DFT results

When HI_ads + O_ads -> OH_ads + I_ads on Al3Ta(110) (Al-terminated) is calculated with r2SCAN+rVV10//rev-vdW-DF2 (remark: not checked against measurements), the reaction energy (each species adsorbed separately) is -1.46 eV. We ran r2SCAN+rVV10 on a vacuum-separated HfO2 (111) slab containing 5 cation planes and constructed from the non-centrosymmetric orthorhombic structure (space group Pca2_1) (polar axis c, with 2 × (O replaced by NH) on each face per 45 Å² cell) (remark: not checked against measurements; sensitive to the arrangement of H) and found that its vacuum level at the polarization's positive face minus that at its negative face is -1.49 eV and its change in ionisation energy from the bare film (from the bulk band edge, mean of both faces) is -1.34 eV.